Calculated properties

Formula  Space group  Functional  K_0 [GPa]  experimental value
tetragonal W2Ge3Si  P-4m2  r2SCAN  191  -
hexagonal Ba2AgBiTe  P63/mmc  r2SCAN+rVV10  37  -
Sn5Sb6  R-3m  r2SCAN  43  -
monoclinic CuNbO4  P2/c  r2SCAN  192  -
monoclinic K2CN2 (potassium carbodiimide)  C2/m  r2SCAN+rVV10  37  -
orthorhombic AgTaMoS4  Pmma  r2SCAN+rVV10  50  -
monoclinic CsKBi2Nb2WO12  C2  r2SCAN  35  -
cubic VW  Fd-3m  r2SCAN  255  -
trigonal KTa8C4Se8  P-3m1  r2SCAN  45  -
monoclinic YZr2VO8  P2/c  r2SCAN  164  -
MgCrPt2  P4/mmm  r2SCAN  160  -
rhombohedral Ti3W4C7  R3  r2SCAN  328  -
Li3MgZnAl7Sb4Te8  P1  r2SCAN+rVV10  40  -
rock-salt SrO  Fm-3m  PBEsol  94  bulk modulus 89.28 GPa (298 K, isothermal)
Li2HfN2  P-3m1  r2SCAN+D4  149  -
trigonal BaAl2C2  P-3m1  r2SCAN  111  -
CaCu2HfO4  Pnnm  r2SCAN  129  -
hexagonal Sc6InGa  P-6m2  r2SCAN  69  -
triclinic Cs8Zn8Mo12O47(O2)  P1  r2SCAN  46  -
triclinic Y2BiInO7  P-1  r2SCAN  157  -
tetragonal TaOBr3 (tantalum(V) oxybromide)  P42/mnm  r2SCAN+rVV10  27  -
monoclinic Sc6N5F  C2/m  r2SCAN  183  -
AlTi2VO6  R3  r2SCAN  223  -
orthorhombic Nd2Ni2In  Immm  r2SCAN  80  -
orthorhombic Ga2SiO4  Pna21  r2SCAN  37  -
triclinic Ca10(CO3)(PO4)6  P1  r2SCAN  87  -
orthorhombic Cu3SCl2  Imm2  r2SCAN  58  -
monoclinic ScGa3O6  P21/m  r2SCAN  170  -
tetragonal Ca12HgO13  I4/m  r2SCAN  117  -
full-Heusler Fe2ZrSi  -  r2SCAN  219  -
rhombohedral Ac2Pd6Si  R-3m  r2SCAN  115  -
monoclinic CsRbSc2Hf6N10  Pm  r2SCAN  166  -